First-principles data

Nb (space group Im-3m), interstitial O, under 1 bar each of H2O and H2, if no compound forms by RPBE on rescaled r2SCAN geometries (remark: the same calculation in r2SCAN missed its lab check on heats of solution; beyond the dilute limit, so only a formal value) → base-10 logarithm of the solid solubility of oxygen at 100 °C in atoms per matrix atom 14.8, base-10 logarithm of the solid solubility of oxygen at 400 °C in atoms per matrix atom 7.5, base-10 logarithm of the solid solubility of oxygen at 800 °C in atoms per matrix atom 4.3
intermediate of the gas-phase ligand exchange Nb((CH3)3CN)(N(CH3)2)3 + BH3 → NbH((CH3)3CN)(N(CH3)2)2 + BH2N(CH3)2, singlet, both breaking and forming bonds present by PBE0-D3(BJ)//ωB97X-D3(BJ) (remark: not checked against measurements) → H_rel (298 K, separated reactants as zero) -204.5 kJ mol⁻¹
amorphous WO3, OH coverage 4.1 nm⁻² (native WOx model), reaction MoCl5 → MoCl4* + Cl* at a full inhibitor layer of butylphosphonic acid (bound by BuPO3H2 + OH* → PC4H10O3* + H2O; 1.4 per nm²), less one molecule per cell,, 1.46 nm² periodic slab model by optB88-vdW//r2SCAN+rVV10 (remark: not checked against measurements; one patch of a glass that a learned potential made) → energy of the adsorbed products relative to the separated reactants -1.04 eV
SiCl3⁻ formation from gaseous Al(SiCl3)Cl2 by electron-induced ion-pair dissociation, leaving AlCl2⁺ by CCSD(T)//ωB97X-D3(BJ) (remark: not checked against measurements) → 0 K thermochemical limit for the reaction 7.96 eV
orthorhombic PdSr2 (space group Pnma), r²SCAN meta-GGA geometry, axes labelled c, a, b from longest to shortest by r2SCAN + spin-orbit coupling → average carrier speed at the Fermi level 4.04 ×10⁵ m/s
monoclinic hafnia (space group P21/c), lead substitutional on hafnium, growth conditions chosen to minimise the dopant's formation energy, chemical potentials of -1.39 eV (Pb) and -9.21 eV (Hf) referenced to the elements by r2SCAN with HSE06 band edges (remark: not checked against measurements) → defect formation energy at the valence band maximum (q = 0) 1.17 eV, defect formation energy at the valence band maximum (q = -1) 4.30 eV, defect formation energy at the valence band maximum (q = -2) 7.27 eV, defect formation energy at mid-gap 1.17 eV
a free-standing (011) film of 8 cation layers cut from polar orthorhombic (Pca21) ZrO2, polar axis c, with 1 × (Cl⁻ added on the positive face and H⁺ added on the negative face) per 38 Å² cell by r2SCAN+rVV10 (remark: not checked against measurements) → mean cation–O bond length for 2-coordinate O on the negatively polarized surface 2.07 angstrom, mean QTAIM charge of O coordinated by 2 cations at the negative-polarization surface -1.31 e, mean cation–O bond length for 3-coordinate O on the negatively polarized surface 2.13 angstrom, mean QTAIM charge of O coordinated by 3 cations at the negative-polarization surface -1.32 e, mean distance from OH to its 2 neighboring cations at the surface with negative polarization charge 2.22 angstrom, ⟨q_Bader⟩ for OH coordinated by 2 cations on the negative polar face -0.72 e
decomposition of adsorbed Mo(C6H6)(CO) to adsorbed Mo(C6H6) and adsorbed CO on Mo(110) with 8.0 preadsorbed O atoms per nm², periodic surface cell of 1.12 square nanometres by optB88-vdW//rev-vdW-DF2 (remark: the same calculation in rev-vdW-DF2 missed its lab check on clean surfaces' barriers; the barrier may be too high, as the path starts above the reactants' lowest state; the layer rearranges into a higher form than its reference, and a lower one may exist; the clean surface was searched harder than the layer; it binds differently on the clean surface) → transition-state energy relative to that on the clean surface, both referenced to the gas phase 1.68 eV
the aqueous conversion of [VO2(C2H3O2)(OH)]⁻ (tetrahedral, singlet, ligand bound by 1 carboxyl O) to [VO2(C2H3O2)(OH)]⁻ (trigonal bipyramidal, singlet, ligand bound by 2 carboxyl O), ligand, in any protonation state: acetate by r2SCAN-D4/SMD//B3LYP-D4 with no outer waters (remark: not checked against measurements) → standard Gibbs free energy change at 25 °C 1.6 kJ mol⁻¹
gaseous Mn(EtCp)2⁺, triplet, cation of: bis(ethylcyclopentadienyl)manganese by B2GP-PLYP-D3(BJ)//ωB97X-D3(BJ) → E_elec(S = 2) − E_elec(S = 1) 0.83 eV
adsorbate-free Al (111) facet, O atom (bonded to H, and to 3 Al of the surface) of intact adsorbed OH, 0.91 nm⁻² coverage by r2SCAN ΔSCF on r2SCAN+rVV10 geometries (remark: its lab check passed, but had no case like this) → O 1s core-level binding energy (CLBE, Fermi-level reference, aligned to one measured peak) 533.18 eV
the reaction Ti(NH2)F* → Ti(HF)(NH)* on N/Ti-terminated TiN(100) by harmonic transition-state theory on RPBE//rev-vdW-DF2 (remark: probably too high; only an estimate, as no saddle converged; a reactant or product has no intact minimum) → log10 k_fwd (s⁻¹) at 200 °C -13.6, log10 k_fwd (s⁻¹) at 300 °C -8.5, log10 k_fwd (s⁻¹) at 400 °C -5.0
NH2 adsorbed on Si(100)-(2×1), with one NH2 and one H on each dimer, and every NH2 on the same side of the row, not dissociated, surface concentration 0.85E14 cm-2 by r2SCAN+rVV10 (remark: at best metastable, as a reacted form is lower in r2SCAN+rVV10; a bond of the surface opens; some Bader basins are ill defined) → net Bader charge of the adsorbate -0.80 e
gas-phase fragmentation of the IrFCl2⁻ anion to Cl⁻ and neutral IrFCl by ωB97M-V//ωB97X-D3(BJ) (remark: not checked against measurements) → ΔE of dissociation at 0 K 2.24 eV
the reaction C2H6* → 2 CH3* on Si-terminated PtSi(011) (axes b < a < c) by rev-vdW-DF2 → carbon–carbon distance in the transition structure (bond being broken) 2.19 angstrom, rigid-slab imaginary frequency at the first-order saddle point, given as a positive number 740 cm⁻¹, net atomic Bader charges summed over the adsorbate in the transition state -0.19 e, zero-point energy contribution to the forward activation barrier -0.12 eV
rhombohedral antimony(III) telluride, zirconium substitutional on antimony by HSE06 + a hydrogenic model with r2SCAN's band mass (remark: an unsure finite-size correction; spin-orbit coupling matters here, and is left out; less sure for a partly filled d or f shell; this method missed its lab check) → charge-state transition level (+/0) referenced to the VBM 0.43 eV, donor ionization energy (+/0) 0.00 eV
non-crystalline Al2O3 with 7.2 surface OH groups per square nanometer, reaction O-H* + MoOCl4 → O-MoOCl3* + HCl at a full inhibitor layer of aniline (bound by aniline + OH* → C6H6N* + H2O; 4.5 per nm²), less one molecule per cell,, 1.11 nm² periodic slab model by HSE06-D3(BJ)//r2SCAN+rVV10 (remark: not checked against measurements; one patch of a glass that a learned potential made; the slab has a lower form) → energy of the separated products relative to the separated reactants 0.56 eV
TS of the ligand exchange IrCl3(g) + Si2H6(g) → IrHCl2(g) + SiH3SiH2Cl(g), along the triplet reaction coordinate by ωB97X-D3(BJ) → absolute frequency of the imaginary mode 68 cm⁻¹, additional inter-reactant Ir–Si bond distance 2.43 angstrom, Mayer bond order of the additional Ir–Si bond between the two reactants 0.66, Hirshfeld fragment charge (first reactant) -0.06 e, total spin population on the atoms of the first reactant 2.02
InP(100)-(2×2), ending in P dimers with one H each, etch step *In + *PH2 + HF(g) → *In-F + PH3(g) (HF turning PH2 into PH3; once the site has reacted with 1 HF), in-plane supercell area: 1.39 nm2 by r2SCAN+rVV10 → r(In-F) at the TS, bond formed 2.02 angstrom, r(P-H) at the TS, bond formed 1.41 angstrom, F-H separation at the saddle point (bond broken in the reaction) 2.50 angstrom, P-In separation at the saddle point (bond broken in the reaction) 4.20 angstrom, P-P distance at the transition state, a bond that the reaction breaks 2.13 angstrom, lower bound on the barrier's imaginary frequency along the reaction coordinate at the transition state 30 cm⁻¹
c-boron nitride, iron substitutional on boron, minimum-energy configuration at every charge state by DFT-r2SCAN (remark: not checked against measurements) → acceptor ionization energy (0/-) 2.83 eV, pressure coefficient of ε(0/-1) − EV 3 meV/GPa, pressure derivative of the (0/-1) level depth below the conduction-band minimum 1 meV/GPa
SiBCN glass (H atomic fraction 8%, model stoichiometry Si28B24N54C8H10), one H2 molecule, site of lowest insertion energy in one supercell, nearest atom of the unperturbed glass 3.01 Å from its center, tightest contact H–N 2.64 Å, thermal motion neglected by r2SCAN+rVV10 (remark: the glass is a bond-switching model; for the intact gas, which may also react with the glass) → molecular Bader charge -0.01 e, molecular bond length 0.751 angstrom, largest atomic displacement u_max (glass atoms only) 0.03 angstrom, energy cost of deforming the glass 0.00 eV
amorphous SiO2 with 4.1 OH per nm² by HSE06//r2SCAN+rVV10 (remark: one small patch, and a learned potential made the glass; the surface is metastable, as it has a lower form; a thin slab's edges, which may be those of its other face) → VBM energy with respect to the vacuum level -9.09 eV, absolute CBM position (vacuum level at 0) -1.75 eV
non-crystalline In-Ga oxide of metal composition In:Ga = 3:1, In atom (bonded to 5 O at 2.13 to 2.20 Å), sample 1, generated by quenching, no defect introduced by LAK on r2SCAN geometries (remark: such values missed their lab check, which had only other elements; a learned potential made the glass) → QCC C_Q for In-115 159 MHz
monoclinic InGaZnO4 (IGZO) (space group P2/m), gallium–oxygen divacancy, no cation disorder, O site with first shell of 2 Ga + 2 Zn at mean distance 1.99 Å, net spin moment 1 μB in charge state 0 and 0 μB in charge state -1 by DFT-r2SCAN (remark: this method missed its lab check) → acceptor ionization energy (0/-) 0.53 eV, charge-state transition level (0/-) under the CBM 1.26 eV